Simulation summary

wurtzite gallium(III) nitride in P6₃mc, #186, Al_Ga–In_Ga center
functional: HSE06
remark: shallow levels aren't counted
only stable charge: 0 e

diamond cubic silicon, Niᵢ defect
functional: HSE06
remark: shallow levels aren't counted
only stable charge: 0 e

zinc-blende GaAs in F-43m, Si on As's site next to Te on As's site
functional: HSE06
remark: shallow levels aren't counted
only stable charge: 0 e

alpha-germanium, As_Ge–Oᵢ center
functional: HSE06
remark: shallow levels aren't counted
only stable charge: 1 e